Calculated properties

Q: What does a constant relaxation time in r²SCAN with spin-orbit coupling give for Hg2 S1 Se1 (P-4m2, tetragonal)?
A: The undoped Seebeck coefficient at 300 K is -50 μV K⁻¹ and the Seebeck coefficient at 300 K and a hole concentration of 10²⁰ cm⁻³ in the constant relaxation time approximation is 158 μV K⁻¹.